DFT results

crystal; space group; system; theory; remark; result
Li5In4; P-3m1; +1.6% uniaxial strain along [11-20]; r²SCAN; -; volume per atom 19.3 A^3/atom
ordered W0.875Mo0.125; #115; -; GFN1-xTB (tight binding); -; volume per atom 17.8 A^3/atom
La2SiGeO7; Cm; -; AM05; -; effective mass of electrons 0.52 m_0
CsTlBr3; Pm-3m; +3% uniaxial strain along [110]; GGA-PBE; -; "theoretical density 4.683 g/cm^3; mean nearest-neighbour (NN) spacing 3.171 Å; shortest Cs–neighbor distance in the first coordination shell 4.095 Å; longest center-to-vertex distance in the Cs coordination polyhedron 4.279 Å; ⟨ε_⊥⟩ -1.010 %"
Ta5MoN6; #187; -; PET-OMat-S (machine-learned potential); -; softest optical mode frequency at q = 0 (negative if unstable) 62.60 cm^-1
ordered ZnS0.5Se0.5; #8; under biaxial strain of -1% in the (100) plane; MACE-MPA-0 (machine-learned potential); -; "total energy per atom referenced to zero strain 1.851 meV per atom; avg. in-plane stress (+ = tension) -1.375 GPa"
PbCuS2; P4/mmm; -; LDA; -; volume per atom 19.6 A^3/atom
ordered PbZr0.5Ti0.5O3; #160; -; rSCAN; doubtful: it includes the strain energy of another functional's geometry; formation energy -2.69 eV/atom
PbSi3Ge4; #6; -; GGA-PBE; -; volume per atom 24.5 A^3/atom
Ni15Cu4Ga; #123; -; GGA-PBE; -; "unit-cell parameter a 3.545 Å; lattice constant c 17.69 Å"
ordered HgSe0.5Te0.5; #3; -; GGA-PBEsol; -; bulk elastic modulus 32 GPa
PbTiO2Se; #25; -; GGA-PBEsol; -; volume per atom 17.5 A^3/atom